vdW-DF run on CdIr₄ [R3̄m, #166], under biaxial strain of +1.5% in the (0001) plane, other dimensions fixed finished: D(E) averaged from about 0.2 eV below to about 0.2 eV above EF = 1.042 states/eV per atom, strain-induced change in total energy = 13.04 meV per atom, ⟨σ∥⟩ (tension positive) = 7.659 GPa
DFT-PBE run on MoZr₃N₄ [Cmmm, #65], P = 6 GPa finished: D(E) averaged from about 0.2 eV below to about 0.2 eV above EF = 0.310 states/eV per atom
DFT-PBEsol run on Zr₄CN₃ [Pm3̄m, #221], under biaxial strain of +2.4% in the (001) plane, other dimensions fixed finished: D(E) averaged from about 0.2 eV below to about 0.2 eV above EF = 0.303 states/eV per atom, strain-induced change in total energy = 27.01 meV per atom, ⟨σ∥⟩ (tension positive) = 14.02 GPa
DFT-PBE run on TaWC2 [P4/mmm], +1.2% biaxial strain in the (100) plane finished: D(E) averaged from about 0.2 eV below to about 0.2 eV above EF = 0.415 states/eV per atom, mean Fermi speed = 8.080 10⁵ m/s, ⟨σ∥⟩ (tension positive) = 7.282 GPa